Computed values

| Crystal | System | Method | Remark | Harmonic wavenumber [cm-1] |
|---|---|---|---|---|
| OH-terminated α-cristobalite SiO2(101) with 4.9 single Si-OH groups per nm² | band of the O-H stretch of OH bonded to Hf and Si (one mode per cell) at the reacting site before the step Hf-O-H* + GaMe3 → Hf-O-GaMe2* + CH4 (earlier: HfCl4 binds at O-H and loses Cl as HCl, then H2O replaces the grafted group's Cl with OH, releasing HCl (three times)), 1.6 nm² per periodic cell | PBEsol | such values missed their lab check in r2SCAN+rVV10 | 3541 |